Formula & Space group & Case & Method & Lowest optical phonon at the zone centre (negative if imaginary) [cm⁻¹] \\
\hline
VSeTe & - & nanosheet & PBE & 101.2 \\
MgW & Cmmm & +1.5% biaxial strain in the (001) plane & LDA & 113.5 \\